{"formula": "thermal ALD of IrAl on Al/Ir-terminated IrAl(110) from Ir(C2H4)2Cp, then Al(CH3)3", "case": "doses: 10 Pa for 2 s then 100 Pa for 10 s, with 5 s purges", "xc": "a mean-field microkinetic model on rev-vdW-DF2 (worse than guessing on published processes)", "remark": "this model missed its lab check; the model has no sink for the precursor's carbon, so any that stays limits growth; no growth of IrAl, with solid C favoured; that may be false, as this functional puts deposition too far uphill; not yet steady", "net growth per cycle (GPC) of Al at 100 °C [atoms/nm²]": 0.00, "net growth per cycle (GPC) of Ir at 100 °C [atoms/nm²]": 0.00, "net growth per cycle (GPC) of Al at 400 °C [atoms/nm²]": 0.048, "net growth per cycle (GPC) of Ir at 400 °C [atoms/nm²]": 0.00}
{"formula": "thermal ALD of CuAl2 on Al-terminated θ-CuAl2(001) from Cu(dmap)2, then Al(N(CH3)2)3, then H2", "case": "doses: 10 Pa for 2 s then 100 Pa for 10 s then 100 Pa for 10 s, with 5 s purges, dmap: 1-dimethylamino-2-propoxide", "xc": "a mean-field microkinetic model on r²SCAN+rVV10//rev-vdW-DF2 (worse than guessing on published processes)", "remark": "this model missed its lab check; the precursor already loosens a ligand as it lands; the model has no sink for the precursor's carbon, so any that stays limits growth; saturation is unsure, as dense layers rebuild the surface; no growth of CuAl2, with solid C favoured; that may be false, as this functional puts deposition too far uphill", "net growth per cycle (GPC) of Al at 300 °C [atoms/nm²]": 0.00, "net growth per cycle (GPC) of Cu at 300 °C [atoms/nm²]": 0.00, "net growth per cycle (GPC) of Al at 400 °C [atoms/nm²]": 0.00, "net growth per cycle (GPC) of Cu at 400 °C [atoms/nm²]": 0.011}
{"formula": "thermal ALD of RuAl on Al-terminated RuAl(100) from [RuCl2(CO)3]2, then Al(N(CH3)2)3, then H2", "case": "doses: 10 Pa for 2 s then 100 Pa for 10 s then 100 Pa for 10 s, with 5 s purges", "xc": "a mean-field microkinetic model on rev-vdW-DF2 (worse than guessing on published processes)", "remark": "this model missed its lab check; growth from the precursor alone may be false; the model has no sink for the precursor's carbon, so any that stays limits growth; no growth of RuAl, with solid Al2O3 favoured; that may be false, as this functional puts deposition too far uphill; the co-reactant alone keeps depositing its own metal", "net growth per cycle (GPC) of Al at 300 °C [atoms/nm²]": 0.00, "net growth per cycle (GPC) of Ru at 300 °C [atoms/nm²]": 0.00}
{"formula": "ABC-type thermal ALD of TiAl (A = TiI4, B = AlCl3, C = H2) on the Al-terminated γ-TiAl(110) surface", "case": "doses: 10 Pa for 2 s then 100 Pa for 10 s then 100 Pa for 10 s, with 5 s purges", "xc": "a mean-field microkinetic model on rev-vdW-DF2 (worse than guessing on published processes)", "remark": "this model missed its lab check; saturation is unsure, as dense layers rebuild the surface; no growth of TiAl; that may be false, as this functional puts deposition too far uphill", "net growth per cycle (GPC) of Al at 200 °C [atoms/nm²]": 0.00, "net growth per cycle (GPC) of Ti at 200 °C [atoms/nm²]": 0.00}
{"formula": "thermal ALD of NiAl on Al/Ni-terminated NiAl(110) from Ni(tmeda)Cl2, then AlI3, then H2", "case": "doses: 10 Pa for 2 s then 100 Pa for 10 s then 100 Pa for 10 s, with 5 s purges, tmeda: tetramethylethylenediamine", "xc": "a mean-field microkinetic model on r²SCAN+rVV10//rev-vdW-DF2 (worse than guessing on published processes)", "remark": "this model missed its lab check; the model has no sink for the precursor's carbon, so any that stays limits growth; the precursor may be bound too weakly, as this method favours another spin; self-limited growth, off the film's composition", "net growth per cycle (GPC) of Al at 400 °C [atoms/nm²]": 1.1, "net growth per cycle (GPC) of Ni at 400 °C [atoms/nm²]": 2.6}
{"formula": "thermal ALD of RhAl on Al/Rh-terminated RhAl(110) from Rh(Me-amd)(CO)2, then Al(C2H5)3", "case": "doses: 10 Pa for 2 s then 100 Pa for 10 s, with 5 s purges, Me-amd: N,N'-dimethylacetamidinate", "xc": "a mean-field microkinetic model on optB88-vdW//rev-vdW-DF2 (worse than guessing on published processes)", "remark": "this model missed its lab check; growth from the precursor alone may be false; the precursor already loosens a ligand as it lands; the model has no sink for the precursor's carbon, so any that stays limits growth; unlimited, CVD-like growth from an endless supply of gas, with solid C favoured", "net growth per cycle (GPC) of Al at 400 °C [atoms/nm²]": 1.1, "net growth per cycle (GPC) of Rh at 400 °C [atoms/nm²]": 1.1}